r2SCAN run on SrCuGe (space group P63/mmc), neutral Ge vacancy, 24-atom cell, from the pure elements finished: energy of formation = 1.82 eV
PBEsol run on AuCu5 (space group #65), neutral missing Au atom, Au-rich limit, 36-atom supercell finished: energy of formation = 1.63 eV
optB88-vdW run on InGa5Sb6 (space group #146), neutral native Ga interstitial, supercell size: 24 atoms, reference: pure elements (remark: doubtful: it includes the strain energy of another functional's geometry) finished: energy of formation = 1.51 eV
PET-OMat-S (machine-learned potential) run on BiSbTe (space group #62), neutral missing Bi atom, supercell size: 24 atoms, reference: pure elements finished: energy of formation = 1.01 eV
r2SCAN run on La2Ir3AgGa4 (space group #115), neutral missing Ir atom (5-fold site), supercell size: 30 atoms, reference: pure elements finished: energy of formation = 1.42 eV
r2SCAN run on ZrTi2N3 (space group P-3m1), neutral Zr vacancy, 48-atom cell, from the pure elements finished: energy of formation = 2.51 eV
WC run on LuAlO3 (space group Imma), neutral O vacancy (3-fold site), 40-atom cell, from the pure elements (remark: doubtful: it includes the strain energy of another functional's geometry) finished: energy of formation = 6.86 eV
HSE06 run on Ga2PBi (space group #122), neutral missing Bi atom, supercell size: 32 atoms, reference: pure elements (remark: doubtful: it includes the strain energy of another functional's geometry) finished: energy of formation = 2.70 eV
HSE06 run on InGa2Al2N5 (space group #107), neutral Al antisite on the Ga site (6-fold site), supercell size: 50 atoms, reference: pure elements (remark: doubtful: it includes the strain energy of another functional's geometry) finished: energy of formation = -2.50 eV
LDA run on ZrTa3C4 (space group #166), neutral O interstitial defect, supercell size: 32 atoms, reference: pure elements (remark: doubtful: it includes the strain energy of another functional's geometry) finished: energy of formation = 0.35 eV
r2SCAN run on CaLa2Si2 (space group #127), neutral missing La atom, supercell size: 30 atoms, reference: pure elements finished: energy of formation = 3.47 eV
MACE-MPA-0 (machine-learned potential) run on Ba3Sr5Ti8O24 (space group #123), neutral missing Sr atom (site 4 of 4), supercell size: 40 atoms, reference: pure elements finished: energy of formation = 7.79 eV
r²SCAN+D3(BJ) run on Pd2AgZn (space group #123), neutral Ag antisite on the Pd site, supercell size: 32 atoms, reference: pure elements finished: energy of formation = 0.58 eV
PBEsol run on TaMo4 (space group I4/mmm), neutral O interstitial, 25-atom cell, Ta-rich (remark: doubtful: the cell isn't fully relaxed) finished: energy of formation = -0.65 eV
HSE06 run on In2GaAl2N5 (space group #119), neutral missing N atom (next to 2 Al and 2 Ga), supercell size: 50 atoms, reference: pure elements (remark: doubtful: it includes the strain energy of another functional's geometry) finished: energy of formation = 4.32 eV
MACE-MPA-0 (machine-learned potential) run on InGaAl2N4 (space group #156), neutral missing N atom (site 5 of 8), supercell size: 48 atoms, reference: pure elements finished: energy of formation = 4.46 eV
PBEsol run on Ga2AlN3 (space group #9), neutral missing Ga atom (site 1 of 2), supercell size: 36 atoms, reference: pure elements finished: energy of formation = 7.66 eV
LDA run on Al6AsSb5 (space group Pmm2), neutral Sb vacancy (site 2 of 3), 48-atom cell, from the pure elements (remark: doubtful: it includes the strain energy of another functional's geometry) finished: energy of formation = 3.52 eV
r²SCAN+SOC run on AuSnSb (space group P3m1), neutral Au vacancy, 27-atom cell, from the pure elements (remark: doubtful: it includes the strain energy of another functional's geometry) finished: energy of formation = 0.82 eV
HSE06 run on FeNiAs (space group #157), neutral missing Fe atom, supercell size: 27 atoms, reference: pure elements (remark: not the ground state; doubtful: it includes the strain energy of another functional's geometry) finished: energy of formation = 0.04 eV
HSE06 run on In3Ga2Al3P8 (space group Pm), neutral P vacancy (site 4 of 8), 32-atom cell, from the pure elements (remark: doubtful: it includes the strain energy of another functional's geometry) finished: energy of formation = 2.75 eV
LDA run on MgCd2SeTe2 (space group C2), neutral Li interstitial, 24-atom cell, from the pure elements (remark: doubtful: it includes the strain energy of another functional's geometry) finished: energy of formation = -0.68 eV
SOGGA run on La8RuIrPt2 (space group P2/m), neutral Pt vacancy, 24-atom cell, from the pure elements (remark: doubtful: it includes the strain energy of another functional's geometry) finished: energy of formation = 2.44 eV
r2SCAN run on In2Al3BAs6 (space group #8), neutral Al antisite on the In site (site 2 of 2), supercell size: 36 atoms, reference: pure elements finished: energy of formation = -0.64 eV